Simulation summary

crystal & space group & case & method & remark & result \\
\hline
Si0.5Ge0.5(100)-(2×1), with one H on each dimer atom, then modified (added O: 19.6 per nm²) & - & recoil ejection of OH from the surface, kick along the outward normal to the group OH as a whole, which has 1 O-Si bond to the surface and whose O lies 1.43 Å below the highest atom, 1.22 nm² cell at 0 K, one trajectory after a recoil of 7.25 eV & r2SCAN molecular dynamics & - & force on the OH group directed back towards the surface at 6.19 fs 4.71 eV/Å; force on the OH group directed back towards the surface at 13.62 fs 3.80 eV/Å; force on the OH group directed back towards the surface at 22.49 fs 2.62 eV/Å; force on the OH group directed back towards the surface at 35.99 fs 1.00 eV/Å; force on the OH group directed back towards the surface at 51.88 fs 0.52 eV/Å; force on the OH group directed back towards the surface at 72.88 fs 0.20 eV/Å \\
amorphous SiO$_{2}$ with a surface OH density of 4.1 nm⁻² & - & band of the rock of CH3 bonded to N (the 3rd highest in wavenumber of 4 such; 2 modes per cell) at the reacting site after the step O-H* + SiMe2(NMe2)2 → O-SiMe(NMe2)2* + CH4, supercell cross-section 1.5 nm² & rev-vdW-DF2 & such values missed their lab check in r2SCAN+rVV10; one small patch, and a learned potential made the glass; the product may have lower forms & intensity-weighted band center in the harmonic approximation 1127 1/cm \\
reaction Mo(N(CH3)2)4* → Mo(CH3NCH2)(N(CH3)2)3* + H* on Si-terminated tetragonal MoSi2(112) precovered with 4.8 I per nm² & - & cell cross-section 1.65 nm^2 & rev-vdW-DF2 & this method missed its lab check on clean surfaces' barriers; includes a transfer of charge that depends on the cell, and is probably overstated; the layer rearranges into a higher form than its reference, and a lower one may exist & E$_{TS}$ − E$_{IS}$, with the adsorbed reactant as initial state 1.28 eV \\
an extra Sb atom in amorphous SiBCN with 8% H & - & charge -1, Fermi level at mid-gap, mean over cells' lowest sites & r2SCAN+rVV10 on r2SCAN geometries & not checked against measurements; the glass is a bond-switching model; the guest binds to a flaw of the glass in some cells; the glass settled further in some cells; charge or spin leaves the guest in some cells; an electronic state is unsure & incorporation energy with respect to bulk Sb 1.33 eV; formation energy with μ_Sb set to the energy of an isolated Sb atom -1.46 eV \\
ZB GaAs & - & carbon-vacancy pair (C$_{\mathrm{As}}$–V$_{\mathrm{As}}$), charge 0, C1 symmetry, local vibrational mode: the 3rd highest of 3, mainly a stretch of Ga-C & DFT (r2SCAN) & - & harmonic isotopic shift Δν relative to ¹²C on ¹³C labeling of the defect's C atom -18.9 1/cm \\
wurtzite ZnO(10$\bar{1}$0) face after fluorination to 11.9 F atoms per nm² & - & Cl atom (bonded to 2 Zn of the surface) of reacted HCl (split into Cl (on Zn) and H (on O)), 0.75 nm⁻² coverage & r2SCAN ΔSCF on r2SCAN+rVV10 geometries & its lab check passed, but had no case like this; the surface is metastable, as it has a lower form; other products may be lower & binding energy E$_{b}$ of the chlorine 2p3/2 level with respect to the vacuum level of the surface without adsorbates (calibrated to one measured line) 205.72 eV \\
β-Ga$_{2}$O$_{3}$ & #12 & carbon-iron pair (C$_{\mathrm{O}}$–Fe$_{\mathrm{Ga}}$), charge +3, spin 2, on the Ga site with 6 O at a mean 2.00 Å and the O site with 3 Ga at a mean 1.87 Å, about Cs symmetry, nucleus: Ga with 4 O at 1.79 to 1.92 Å, 2.8 Å from the atom with the most spin, mean of 2 alike & PBEsol on HSE06 geometries & the isotropic part lacks core polarization & isotropic hyperfine parameter a(⁶⁹Ga) 2.86 MHz; b(⁶⁹Ga) (axial hf term, A∥ = a + 2b) 0.73 MHz \\
adlayer of ZrCp on Al-terminated D023-ZrAl3(110) & - & cell cross-section 2.45 nm^2 & RPBE//rev-vdW-DF2 & not checked against measurements & average formation energy per adsorbed species at 0.4 per square nanometre, referred to solid zirconium and the gases CH$_{4}$ and H$_{2}$ 4.44 eV; average formation energy per adsorbed species at 0.8 per square nanometre, referred to solid zirconium and the gases CH$_{4}$ and H$_{2}$ 4.44 eV; average formation energy per adsorbed species at 1.6 per square nanometre, referred to solid zirconium and the gases CH$_{4}$ and H$_{2}$ 4.53 eV; average formation energy per adsorbed species at 2.0 per square nanometre, referred to solid zirconium and the gases CH$_{4}$ and H$_{2}$ 4.60 eV; average formation energy per adsorbed species at 2.9 per square nanometre, referred to solid zirconium and the gases CH$_{4}$ and H$_{2}$ 4.87 eV; average formation energy per adsorbed species at 3.3 per square nanometre, referred to solid zirconium and the gases CH$_{4}$ and H$_{2}$ 5.12 eV \\